Calculated properties

the reaction Ru(C2H5)Cp(CO)2* → Ru(C2H5)Cp(CO)* + CO* on Ru(10-15) precovered with 4.1 C2H5 per nm² (slab area 1.69 × 10⁻¹⁴ cm² per cell) was studied in optB88-vdW//rev-vdW-DF2 (remark: the same calculation in rev-vdW-DF2 missed its lab check on clean surfaces' barriers), where its reaction barrier measured from the adsorbed reactant equals 0.19 eV. Within RPBE//rev-vdW-DF2, scission of surface-bound OCCHCO into surface-bound CHCO and CO on Rh(100) is found to have a reaction barrier measured from the adsorbed reactant of 0.07 eV.